Simulation summary

r2SCAN meta-GGA gives Ni$_{19}$Ge$_{12}$ in C2, no. 5 (at T = 300 K) (remark: metallic, and in good metals electrons carry most of the heat; the lattice part leaves out scattering by electrons, so may be too high) a phonon thermal conductivity in the a direction inside one 100 nm grain of 1.4 W/m·K, a single-grain lattice thermal conductivity κ$_{l}$ (b axis, 100 nm grain) of 1.3 W/m·K and a κ$_{L}$ ∥ c (within one 100 nm grain) of 1.1 W/m·K.
r2SCAN+rVV10 predicts that SrSnSe$_{3}$ in Pnma, no. 62 (at T = 600 K) has a phonon thermal conductivity in the a direction inside one 100 nm grain of 0.69 W/m·K, a single-grain lattice thermal conductivity κ$_{l}$ (b axis, 100 nm grain) of 1.3 W/m·K and a κ$_{L}$ ∥ c (within one 100 nm grain) of 0.57 W/m·K.